Relaxed structures from a DFT study of these cases, among others:
- the reaction N(surface) + 3 HF(g) → 3 F(surface) + NH3(g) on a rearranged form of amorphous Si3N4 with F and NH, after replacing 0.9 N per nm² by 3 F each
- the reaction N(surface) + 3/2 F2(g) → 3 F(surface) + 1/2 N2(g) on a rearranged form of amorphous Si3N4 with F and NH, after replacing 0.9 N per nm² by 3 F each
- the removal of one surface atom as SiF4(g) on a rearranged form of amorphous Si3N4 with F and NH, after replacing 0.9 N per nm² by 3 F each
- the reaction N(surface) + 3 HF(g) → 3 F(surface) + NH3(g) on a rearranged form of amorphous Si3N4 with F and NH, after replacing 1.7 N per nm² by 3 F each
- the reaction N(surface) + 3/2 F2(g) → 3 F(surface) + 1/2 N2(g) on a rearranged form of amorphous Si3N4 with F and NH, after replacing 1.7 N per nm² by 3 F each
- the removal of one surface atom as SiF4(g) on a rearranged form of amorphous Si3N4 with F and NH, after replacing 1.7 N per nm² by 3 F each
- the reaction N(surface) + 3 HF(g) → 3 F(surface) + NH3(g) on a rearranged form of amorphous Si3N4 with F and NH, after replacing 2.6 N per nm² by 3 F each
- the reaction N(surface) + 3/2 F2(g) → 3 F(surface) + 1/2 N2(g) on a rearranged form of amorphous Si3N4 with F and NH, after replacing 2.6 N per nm² by 3 F each

They can include metastable forms and reference structures, such as a clean host or a free molecule. Learned potentials proposed many of the starting structures, and made any amorphous part.

The surface at one coverage (F23H18N35Si31), relaxed in r2SCAN+rVV10 with the first 39 atoms held:
107
Lattice="10.7284 0 0 0.5929 10.8538 0 0 0 28" pbc="T T F"
H 2.188 4.547 2
H 5.754 2.33 2.18
H 10.494 4.261 2.169
H 3.997 7.335 2.398
H 6.981 8.052 2.418
H 3.483 2.948 2.589
H 6.258 10.457 2.727
H 5.228 4.859 2.786
Si 1.007 4.577 2.898
H 1.956 8.568 3.009
H 10.335 1.802 3.178
N 3.734 6.919 3.282
Si 5.192 1.868 3.478
N 3.711 2.662 3.536
N 8.811 6.255 3.483
H 2.967 10.382 3.474
N 5.474 0.144 3.553
H 8.732 0.884 3.605
H 11.187 8.916 3.608
N 0.959 6.191 3.706
Si 7.428 7.49 3.714
N 8.138 0.096 3.828
Si 4.791 5.75 3.882
Si 2.231 7.385 3.867
N 10.335 8.554 4.019
N 1.193 3.546 4.276
Si 10.277 6.88 4.401
N 3.258 10.443 4.433
Si 10.619 2.415 4.501
N 6.178 6.616 4.522
Si 6.697 0.455 4.707
N 6.376 2.136 4.84
Si 2.889 3.427 4.774
Si 9.291 9.658 4.783
Si 8.696 4.95 4.914
N 7.897 8.588 4.904
N 9.094 3.269 4.985
N 3.942 4.813 5.137
N 2.371 7.853 5.543
Si 2.048 0.769 5.536
N 0.39 1.184 5.489
Si 7.547 2.959 5.788
Si 3.313 9.31 5.784
N 9.798 6.054 5.854
N 2.941 2.171 5.992
N 7.32 4.698 5.953
Si 6.681 9.04 6.098
Si 6.475 6.187 6.21
N 7.2 10.675 6.298
N 4.904 8.961 6.356
N 9.831 10.208 6.406
Si 0.061 0.028 6.721
N 2.327 10.377 6.764
Si 3.988 4.893 6.861
Si 2.026 6.896 6.99
N 6.884 7.676 7.109
N 8.143 2.061 7.176
N 2.305 5.191 7.224
N 5.048 6.131 7.184
Si 7.966 0.294 7.274
Si 3.404 2.264 7.646
N 4.568 3.49 7.635
Si 9.992 5.987 7.567
Si 5.196 7.773 7.639
N 0.614 7.09 7.922
F 3.141 7.673 7.914
N 10.34 4.274 7.978
F 10.522 0.787 8.09
H 8.198 7.264 8.069
F 3.979 0.894 8.178
Si 8.99 3.15 8.31
Si 1.319 4.231 8.373
H 5.101 3.676 8.482
N 2.038 2.689 8.635
N 8.806 6.599 8.596
F 7.773 4.078 8.72
N 8.306 10.606 8.859
F 5.128 8.289 9.115
H 8.857 9.79 9.104
F 10.64 9.284 9.308
Si 0.654 7.904 9.433
F 9.349 2.33 9.597
F 1.469 5.01 9.763
F 6.485 1.87 9.886
F 1.479 0.38 9.992
F 6.562 6.075 10.004
F 2.079 8.247 9.968
Si 8.092 6.444 10.132
Si 6.892 0.376 10.193
Si 1.908 1.879 10.168
F 6.118 10.515 10.517
F 10.72 7.128 10.624
F 4.811 4.073 10.691
F 8.053 7.934 10.699
H 3.815 0.927 11.048
N 3.366 1.837 11.024
F 0.822 2.664 10.993
N 8.808 5.339 11.198
H 9.82 5.363 11.222
F 7.765 0.257 11.48
Si 4.227 3.08 11.769
F 8.085 2.91 12.152
Si 8.137 4.444 12.462
F 5.391 2.435 12.594
F 3.314 3.949 12.697
F 6.673 4.942 12.738
F 8.996 4.608 13.764

The surface at one coverage (F23H18N35Si31), relaxed in r2SCAN+rVV10 with the first 39 atoms held:
107
Lattice="10.7284 0 0 0.5929 10.8538 0 0 0 28" pbc="T T F"
H 2.188 4.547 2
H 5.754 2.33 2.18
H 10.494 4.261 2.169
H 3.997 7.335 2.398
H 6.981 8.052 2.418
H 3.483 2.948 2.589
H 6.258 10.457 2.727
H 5.228 4.859 2.786
Si 1.007 4.577 2.898
H 1.956 8.568 3.009
H 10.335 1.802 3.178
N 3.734 6.919 3.282
Si 5.192 1.868 3.478
N 3.711 2.662 3.536
N 8.811 6.255 3.483
H 2.967 10.382 3.474
N 5.474 0.144 3.553
H 8.732 0.884 3.605
H 11.187 8.916 3.608
N 0.959 6.191 3.706
Si 7.428 7.49 3.714
N 8.138 0.096 3.828
Si 4.791 5.75 3.882
Si 2.231 7.385 3.867
N 10.335 8.554 4.019
N 1.193 3.546 4.276
Si 10.277 6.88 4.401
N 3.258 10.443 4.433
Si 10.619 2.415 4.501
N 6.178 6.616 4.522
Si 6.697 0.455 4.707
N 6.376 2.136 4.84
Si 2.889 3.427 4.774
Si 9.291 9.658 4.783
Si 8.696 4.95 4.914
N 7.897 8.588 4.904
N 9.094 3.269 4.985
N 3.942 4.813 5.137
N 2.371 7.853 5.543
Si 2.135 0.745 5.637
N 0.433 1.081 5.585
Si 7.511 2.952 5.745
Si 3.576 9.241 5.671
N 9.869 5.934 5.817
N 7.274 4.625 5.852
N 2.921 2.248 6.056
Si 6.418 6.023 6.102
Si 6.798 9.101 6.213
N 5.139 8.705 6.331
N 6.983 10.768 6.254
N 9.567 10.377 6.449
F 7.501 6.974 6.72
Si 4.015 5.012 6.845
N 3.137 10.457 6.828
Si 10.416 0.245 6.979
Si 2.053 7.121 7.097
N 7.71 2.091 7.164
N 5.131 6.206 7.186
Si 7.644 0.398 7.317
N 2.414 5.416 7.327
Si 10.142 6.001 7.492
N 4.66 3.625 7.562
Si 3.525 2.394 7.676
N 0.475 7.308 7.731
F 7.386 8.896 7.705
Si 4.792 7.785 7.793
H 8.294 2.542 7.852
F 10.182 1.484 7.968
N 3.112 8.059 8.081
N 0.967 9.965 8.143
F 4.21 1.092 8.223
Si 2.656 9.741 8.271
H 5.219 3.796 8.392
N 10.697 4.607 8.375
F 8.855 6.262 8.396
Si 1.671 4.52 8.611
N 2.321 2.926 8.851
Si 10.972 8.58 8.861
N 7.571 0.194 9.003
F 9.424 8.687 9.152
F 8.237 3.911 9.322
N 5.53 8.05 9.305
H 6.461 8.44 9.337
H 8.447 10.13 9.324
F 3.375 10.235 9.571
Si 9.709 4.282 9.739
F 6.075 2.307 9.781
F 1.958 5.359 9.943
Si 6.921 1.08 10.284
F 4.859 5.661 10.324
Si 2.261 2.225 10.433
H 1.619 7.48 10.406
N 0.994 8.276 10.354
F 1.19 1.087 10.53
F 10.296 3.026 10.461
Si 5.09 7.183 10.688
F 3.654 1.625 10.813
F 9.664 5.437 10.795
F 6.029 0.118 11.146
F 7.998 1.679 11.254
F 3.734 7.654 11.326
F 1.946 3.301 11.525
F 10.259 10.107 11.518
F 6.224 7.29 11.758
Si 0.661 9.053 11.822
F 1.895 9.788 12.442
F 10.873 8.046 12.905
